[r²SCAN+U] CrMo₂O₆V (space group #146), T/K = 600: lattice thermal conductivity along the a axis within a single 100 nm grain = 7.0 W m⁻¹ K⁻¹, b-axis κph within one 100 nm crystallite = 7.0 W m⁻¹ K⁻¹, lattice thermal conductivity along the c axis within a single 100 nm grain = 8.1 W m⁻¹ K⁻¹
[r²SCAN] Ba2YCu5S6 (space group C2/m), at 300 K: lattice thermal conductivity along the a axis within a single 100 nm grain = 0.79 W m⁻¹ K⁻¹, b-axis κph within one 100 nm crystallite = 1.4 W m⁻¹ K⁻¹, lattice thermal conductivity along the c axis within a single 100 nm grain = 0.84 W m⁻¹ K⁻¹
[r²SCAN] CrNaSe₂ (space group #166), T/K = 600: lattice thermal conductivity along the a axis within a single 100 nm grain = 3.6 W m⁻¹ K⁻¹, b-axis κph within one 100 nm crystallite = 3.6 W m⁻¹ K⁻¹, lattice thermal conductivity along the c axis within a single 100 nm grain = 1.2 W m⁻¹ K⁻¹
[r²SCAN] Sr2TaN3 (space group C2/c), at 300 K: lattice thermal conductivity along the a axis within a single 100 nm grain = 2.0 W m⁻¹ K⁻¹, b-axis κph within one 100 nm crystallite = 1.7 W m⁻¹ K⁻¹, lattice thermal conductivity along the c axis within a single 100 nm grain = 1.6 W m⁻¹ K⁻¹
[r²SCAN+rVV10] CaSr₂Te₃ (space group #164), T/K = 600: lattice thermal conductivity along the a axis within a single 100 nm grain = 2.4 W m⁻¹ K⁻¹, b-axis κph within one 100 nm crystallite = 2.4 W m⁻¹ K⁻¹, lattice thermal conductivity along the c axis within a single 100 nm grain = 2.4 W m⁻¹ K⁻¹
[r²SCAN] Ca₄N₄Ta (space group #2), T/K = 600: lattice thermal conductivity along the a axis within a single 100 nm grain = 2.2 W m⁻¹ K⁻¹, b-axis κph within one 100 nm crystallite = 2.1 W m⁻¹ K⁻¹, lattice thermal conductivity along the c axis within a single 100 nm grain = 1.9 W m⁻¹ K⁻¹
[r²SCAN] CaMg₆O₈Zn (space group #123), T/K = 300: lattice thermal conductivity along the a axis within a single 100 nm grain = 5.9 W m⁻¹ K⁻¹, b-axis κph within one 100 nm crystallite = 5.9 W m⁻¹ K⁻¹, lattice thermal conductivity along the c axis within a single 100 nm grain = 4.3 W m⁻¹ K⁻¹
[r²SCAN] cobalt arsenic sulfide (space group #31), T/K = 600: lattice thermal conductivity along the a axis within a single 100 nm grain = 13 W m⁻¹ K⁻¹, b-axis κph within one 100 nm crystallite = 9.7 W m⁻¹ K⁻¹, lattice thermal conductivity along the c axis within a single 100 nm grain = 12 W m⁻¹ K⁻¹
[r²SCAN] β-bismuth(III) arsenate, T/K = 600: lattice thermal conductivity along the a axis within a single 100 nm grain = 1.5 W m⁻¹ K⁻¹, b-axis κph within one 100 nm crystallite = 1.5 W m⁻¹ K⁻¹, lattice thermal conductivity along the c axis within a single 100 nm grain = 1.1 W m⁻¹ K⁻¹
[r²SCAN] SrAgO2 (space group C2/m), at 600 K: lattice thermal conductivity along the a axis within a single 100 nm grain = 2.7 W m⁻¹ K⁻¹, b-axis κph within one 100 nm crystallite = 2.1 W m⁻¹ K⁻¹, lattice thermal conductivity along the c axis within a single 100 nm grain = 2.0 W m⁻¹ K⁻¹
[r²SCAN+U] CoO₆ScSr₃ (space group #167), T/K = 300: lattice thermal conductivity along the a axis within a single 100 nm grain = 4.3 W m⁻¹ K⁻¹, b-axis κph within one 100 nm crystallite = 4.3 W m⁻¹ K⁻¹, lattice thermal conductivity along the c axis within a single 100 nm grain = 11 W m⁻¹ K⁻¹
[r²SCAN] thorium(IV) nitride (space group #166), T/K = 600: lattice thermal conductivity along the a axis within a single 100 nm grain = 2.5 W m⁻¹ K⁻¹, b-axis κph within one 100 nm crystallite = 2.5 W m⁻¹ K⁻¹, lattice thermal conductivity along the c axis within a single 100 nm grain = 1.8 W m⁻¹ K⁻¹
[r²SCAN] AlFO₄Sr₃ (space group #140), T/K = 300: lattice thermal conductivity along the a axis within a single 100 nm grain = 1.8 W m⁻¹ K⁻¹, b-axis κph within one 100 nm crystallite = 1.8 W m⁻¹ K⁻¹, lattice thermal conductivity along the c axis within a single 100 nm grain = 1.5 W m⁻¹ K⁻¹
[r²SCAN] AlCuSeTe (space group #9), T/K = 600: lattice thermal conductivity along the a axis within a single 100 nm grain = 1.7 W m⁻¹ K⁻¹, b-axis κph within one 100 nm crystallite = 1.6 W m⁻¹ K⁻¹, lattice thermal conductivity along the c axis within a single 100 nm grain = 1.8 W m⁻¹ K⁻¹
[r²SCAN] Al₂BaP₂ (space group #14), T/K = 600: lattice thermal conductivity along the a axis within a single 100 nm grain = 0.98 W m⁻¹ K⁻¹, b-axis κph within one 100 nm crystallite = 1.3 W m⁻¹ K⁻¹, lattice thermal conductivity along the c axis within a single 100 nm grain = 1.4 W m⁻¹ K⁻¹
[r²SCAN] F₇K₂RbZn₂ (space group #139), T/K = 300: lattice thermal conductivity along the a axis within a single 100 nm grain = 2.1 W m⁻¹ K⁻¹, b-axis κph within one 100 nm crystallite = 2.1 W m⁻¹ K⁻¹, lattice thermal conductivity along the c axis within a single 100 nm grain = 1.1 W m⁻¹ K⁻¹
[r²SCAN+U] sarcopside-type cobalt(II) phosphate (space group #14), T/K = 600: lattice thermal conductivity along the a axis within a single 100 nm grain = 1.9 W m⁻¹ K⁻¹, b-axis κph within one 100 nm crystallite = 2.4 W m⁻¹ K⁻¹, lattice thermal conductivity along the c axis within a single 100 nm grain = 1.9 W m⁻¹ K⁻¹
[r²SCAN+rVV10] IrS₄ (space group #14), T/K = 600 (remark: metallic, and in good metals electrons carry most of the heat; the lattice part leaves out scattering by electrons, so may be too high): lattice thermal conductivity along the a axis within a single 100 nm grain = 1.9 W m⁻¹ K⁻¹, b-axis κph within one 100 nm crystallite = 5.0 W m⁻¹ K⁻¹, lattice thermal conductivity along the c axis within a single 100 nm grain = 6.4 W m⁻¹ K⁻¹
[r²SCAN] SmPO4 (space group P6422), at 300 K: lattice thermal conductivity along the a axis within a single 100 nm grain = 2.6 W m⁻¹ K⁻¹, b-axis κph within one 100 nm crystallite = 2.6 W m⁻¹ K⁻¹, lattice thermal conductivity along the c axis within a single 100 nm grain = 4.4 W m⁻¹ K⁻¹
[r²SCAN+rVV10] ordered CaSe₀.₇₅S₀.₂₅ (space group #123), T/K = 600: lattice thermal conductivity along the a axis within a single 100 nm grain = 4.6 W m⁻¹ K⁻¹, b-axis κph within one 100 nm crystallite = 4.6 W m⁻¹ K⁻¹, lattice thermal conductivity along the c axis within a single 100 nm grain = 3.1 W m⁻¹ K⁻¹
[r²SCAN+rVV10] BeHg₂Te₃ (space group #36), T/K = 300: lattice thermal conductivity along the a axis within a single 100 nm grain = 0.38 W m⁻¹ K⁻¹, b-axis κph within one 100 nm crystallite = 0.46 W m⁻¹ K⁻¹, lattice thermal conductivity along the c axis within a single 100 nm grain = 0.50 W m⁻¹ K⁻¹
[r²SCAN] B₄O₁₂Sc₃Tl (space group #155), T/K = 600: lattice thermal conductivity along the a axis within a single 100 nm grain = 1.9 W m⁻¹ K⁻¹, b-axis κph within one 100 nm crystallite = 1.9 W m⁻¹ K⁻¹, lattice thermal conductivity along the c axis within a single 100 nm grain = 2.0 W m⁻¹ K⁻¹
[r²SCAN] NdPO4 (space group P21/c), at 600 K: lattice thermal conductivity along the a axis within a single 100 nm grain = 2.1 W m⁻¹ K⁻¹, b-axis κph within one 100 nm crystallite = 1.7 W m⁻¹ K⁻¹, lattice thermal conductivity along the c axis within a single 100 nm grain = 2.0 W m⁻¹ K⁻¹
[r²SCAN] O₂RbY (space group #166), T/K = 300: lattice thermal conductivity along the a axis within a single 100 nm grain = 7.2 W m⁻¹ K⁻¹, b-axis κph within one 100 nm crystallite = 7.2 W m⁻¹ K⁻¹, lattice thermal conductivity along the c axis within a single 100 nm grain = 3.2 W m⁻¹ K⁻¹